First-principles data

With r²SCAN, we obtain for SmPtGe [Pnma, #62] a crystal density of 11.48 g/cm³, a decomposition energy (negative if stable) of 16 meV atom⁻¹ and a density of states at the Fermi level of 0.46 per eV per atom.